Simulation summary

orthorhombic Ag<sub>3</sub>Pt<sub>5</sub> (Amm2), +1% biaxial strain parallel to (001), zero out-of-plane strain by EAM (force field) → strain energy per atom 4.572 meV per atom, avg. in-plane stress (+ = tension) 4.612 GPa
trigonal Cu<sub>2</sub>MgBaP<sub>2</sub> (P-3m1), +1.5% isotropic strain within the (10-10) plane by SevenNet-0 (machine-learned potential) → strain energy per atom 2.509 meV per atom, avg. in-plane stress (+ = tension) 1.392 GPa
Nb2CN (P-3m1), +1.5% biaxial strain in the (10-10) plane by PET-OMat-S (machine-learned potential) → strain energy per atom 8.533 meV per atom, avg. in-plane stress (+ = tension) 8.094 GPa
MgCd4S3Te2 (R3m), +3% uniaxial strain along [0001] by r2SCAN meta-GGA → strain energy per atom 4.799 meV per atom, tension-positive uniaxial stress 1.901 GPa
orthorhombic AlGa<sub>2</sub>PAs<sub>2</sub> (Imm2), -2% isotropic strain within the (010) plane by SevenNet-0 (machine-learned potential) → strain energy per atom 6.895 meV per atom, avg. in-plane stress (+ = tension) -2.444 GPa
MgCd2Hg2Te5 (Imm2), +1.5% biaxial strain in the (001) plane by r2SCAN meta-GGA → strain energy per atom 1.768 meV per atom, avg. in-plane stress (+ = tension) 0.555 GPa
tetragonal Ga<sub>4</sub>Co<sub>5</sub>Fe (P4/mmm), -0.8% isotropic strain within the (100) plane by SevenNet-0 (machine-learned potential) → strain energy per atom 0.554 meV per atom, avg. in-plane stress (+ = tension) -0.925 GPa
monoclinic SnTiCa<sub>2</sub>PN<sub>3</sub> (Pm), +1.2% isotropic strain within the (001) plane by PET-OMAD-S (machine-learned potential) → strain energy per atom 2.572 meV per atom, avg. in-plane stress (+ = tension) 2.312 GPa
monoclinic SnGe<sub>4</sub>Si<sub>7</sub> (Cm), -1% isotropic strain within the (010) plane by DFT (PBEsol) → strain energy per atom 2.581 meV per atom, avg. in-plane stress (+ = tension) -1.875 GPa
rock-salt gallium monotelluride, under uniaxial strain of +1.5% in the [001] direction, other dimensions fixed by MACE-MPA-0 (machine-learned potential) → strain energy per atom 1.484 meV per atom, tension-positive uniaxial stress 1.172 GPa
hexagonal AlIrLu (P-62m), -3.6% isotropic strain within the (0001) plane by vdW-DF-C09 (remark: doubtful) → strain energy per atom 15.29 meV per atom
orthorhombic Sc<sub>2</sub>PSe (Pmmn), +0.75% isotropic strain within the (001) plane by PET-OMat-S (machine-learned potential) → strain energy per atom 1.187 meV per atom, avg. in-plane stress (+ = tension) 1.270 GPa
orthorhombic Ni<sub>2</sub>W (Cmcm), +2% isotropic strain within the (001) plane by MACE-MPA-0 (machine-learned potential) → strain energy per atom 13.21 meV per atom, avg. in-plane stress (+ = tension) 8.213 GPa
orthorhombic TiVSi<sub>4</sub> (F222), +3% isotropic strain within the (001) plane by MACE-MPA-0 (machine-learned potential) → strain energy per atom 19.91 meV per atom, avg. in-plane stress (+ = tension) 7.472 GPa
K2NiF4-type distrontium titanate, sheared by +1.5% between the [110] and [001] axes by rigid-ion Morse (force field) → strain energy per atom 0.475 meV per atom, shear stress component 0.766 GPa
TaMo2B2 (P4/mbm), +2.4% biaxial strain in the (001) plane by PET-OMat-S (machine-learned potential) → strain energy per atom 19.59 meV per atom, avg. in-plane stress (+ = tension) 10.43 GPa
rhombohedral carbon (R-3m), -1% axial strain in the [0001] direction by GFN1-xTB (tight binding) → strain energy per atom 0.072 meV per atom, tension-positive uniaxial stress -0.293 GPa
Ti2VNi3 (R-3m), +2% uniaxial strain along [1-100] by PET-MAD-S 1.6 (machine-learned potential) → strain energy per atom 3.724 meV per atom, tension-positive uniaxial stress 4.719 GPa
Mo6Al7 (R-3m), +1% uniaxial strain along [0001] by PET-OMAD-S (machine-learned potential) → strain energy per atom 1.312 meV per atom, tension-positive uniaxial stress 2.929 GPa
FePSe (P21/c), -0.75% uniaxial strain along [001] by DFT (PBEsol) → strain energy per atom 0.931 meV per atom, tension-positive uniaxial stress -2.660 GPa
argentous fluoride, sheet, isotropic in-plane strain of -1% by r2SCAN meta-GGA → strain energy per atom 1.651 meV per atom, avg. in-plane σ<sub>2D</sub> (tension > 0) -0.636 N/m
tetragonal Pt<sub>12</sub>CuMnTa<sub>2</sub> (I4/mmm), -0.5% isotropic strain within the (001) plane by PET-OMat-S (machine-learned potential) → strain energy per atom 0.655 meV per atom, avg. in-plane stress (+ = tension) -1.377 GPa
Ba2CuAg3O4 (C2/m), +1.2% biaxial strain in the (001) plane by CHGNet 0.3.0 (machine-learned potential) → strain energy per atom 0.900 meV per atom, avg. in-plane stress (+ = tension) 0.640 GPa
NaBeAs (P63/mmc), -2% biaxial strain in the (10-10) plane by PET-OMAD-S (machine-learned potential) → strain energy per atom 5.136 meV per atom, avg. in-plane stress (+ = tension) -2.288 GPa
trigonal Al<sub>4</sub>In<sub>2</sub>P<sub>3</sub>Sb<sub>3</sub> (P3m1), -3% isotropic strain within the (0001) plane by DFT (PBEsol) → strain energy per atom 19.42 meV per atom, avg. in-plane stress (+ = tension) -3.976 GPa
monoclinic ordered GaSb<sub>0.25</sub>As<sub>0.75</sub> (Cm), under uniaxial strain of +3% in the [001] direction, other dimensions fixed by DFT-LDA → strain energy per atom 8.014 meV per atom, tension-positive uniaxial stress 3.498 GPa
trigonal CoFeSi (P3m1), -1% isotropic strain within the (11-20) plane by DFT (PBEsol) (remark: doubtful) → strain energy per atom 3.117 meV per atom
Ge7S2SeTe4 (R3m), +0.8% biaxial strain in the (0001) plane by DFT (PBEsol) → strain energy per atom 0.946 meV per atom, avg. in-plane stress (+ = tension) 0.854 GPa
cubic strontium titanium trioxide (Pm-3m), -1.2% isotropic strain within the (111) plane by rigid-ion Morse (force field) → strain energy per atom 4.238 meV per atom, avg. in-plane stress (+ = tension) -4.787 GPa
orthorhombic AlGa<sub>4</sub>As<sub>2</sub>Sb<sub>3</sub> (Imm2), +1% isotropic strain within the (100) plane by PET-OMAD-S (machine-learned potential) → strain energy per atom 1.741 meV per atom, avg. in-plane stress (+ = tension) 1.081 GPa
Mo3RuCN (Imm2), -0.5% uniaxial strain along [100] by r2SCAN meta-GGA → strain energy per atom 0.485 meV per atom, tension-positive uniaxial stress -2.417 GPa
tetragonal Pb<sub>2</sub>RbCsBr<sub>6</sub> (P4/mmm), sheared by +2.4% between the [110] and [001] axes by DFT (PBEsol) → strain energy per atom 0.261 meV per atom, shear stress component 0.087 GPa